| formula | system | method | remark | ΔEa,app (covered − clean), with gas-phase reference states [eV] |
|---|---|---|---|---|
| reaction Ru(acac)3* → Ru(acac)2* + acac* on Ru(0001) precovered with 0.6 acac per nm² | 1.59 nm² cell, acac: acetylacetonate | r²SCAN+rVV10//rev-vdW-DF2 | the same calculation in rev-vdW-DF2 missed its lab check on clean surfaces' barriers; the barrier may be too high, as the path starts above the reactants' lowest state; DFT didn't follow the whole path; the clean surface's value is doubtful | 0.89 |
| the reaction MoH2Cp2* → MoHCp2* + H* on Mo(110) precovered with 1.1 (Cp) per nm² | 1.75 nm² cell | RPBE//rev-vdW-DF2 | the barrier may be far too high, as the path may not begin at the reactant's lowest pose; only an estimate, as no saddle converged; the clean surface's value is doubtful | 0.38 |
| reaction SiI* + H* → HI* + Si* on Si-terminated tetragonal MoSi2(112) precovered with 7.3 Si per nm² | surface cell area 1.24 nm² | rev-vdW-DF2 | this method missed its lab check on clean surfaces' barriers; the search may have missed a lower arrangement of the layer; only an estimate, as no saddle converged; the clean surface's value is doubtful | 1.42 |
| the reaction BH3* + Cl* → BH2* + HCl* on Rh(111) precovered with 6.0 Cl per nm² | 1.01 nm² cell | rev-vdW-DF2 | this method missed its lab check on clean surfaces' barriers; the barrier may be too high, as the path starts above the reactants' lowest state; the layer rearranges into a higher form than its reference, and a lower one may exist; only an estimate, as no saddle converged; the clean surface's value is doubtful | 0.77 |